When a strontium dopant on a barium site (Sr$_\text{Ba}$) (14-fold site) in SnGa$_5$Ba$_5$ (#187) (1-in-15 replacement) is calculated with r2SCAN, the density of states within about 0.4 eV of the Fermi level is 0.363 states/eV per atom.